Simulation summary

crystal, space group, theory, ΔHf [eV atom⁻¹]
Sr2BiV3O11, P-1, r2SCAN, -2.7
TiAg3La2Ca3F18, #1, r2SCAN, -3.5
SrZnCoP2O8, #2, r2SCAN+U, -2.5
Mn3Ag4O8, #155, r2SCAN+U, -1.2
GaYBa2Te5, #36, r2SCAN+rVV10, -1.5
V8Y7PrO32, #82, r2SCAN, -3.3
MnPSe3, #12, r2SCAN+rVV10, -0.5
CuIrLu, #74, r2SCAN, -0.7
CdMg2TeSe2, #36, r2SCAN, -1.1
Ir2Ge5, C2/c, r2SCAN, -0.1
MgCa18Sr8O27, #166, r2SCAN, -3.1
CaTi2SnO6, Amm2, HSE06, -2.8
Al5Mn24, #217, r2SCAN, -0.1
Ti6GaSb, Pm-3, r2SCAN, -0.4
TiAl3N4, #221, r2SCAN, -1.4
FeMn3Si4, #146, r2SCAN, -0.3